Calculated properties

When the trigonal Hf₂N₂S(0001)/hexagonal Na₃Sb(0001) interface is calculated with r2SCAN+rVV10, the W_sep is 0.445 J/m^2, the minimum distance across the interface d_min is 2.45 angstrom and the interface dipole potential step ΔV is 1.39 eV.
We ran r2SCAN+rVV10 with HSE06 band edges on P63/mmc MoS2(0001) on I-42m Cu2CdGeTe4(103) and found that its valence-band offset (MoS₂ minus Cu₂CdGeTe₄) is -0.840 eV and its conduction-band offset (MoS₂ minus Cu₂CdGeTe₄) is 0.0807 eV.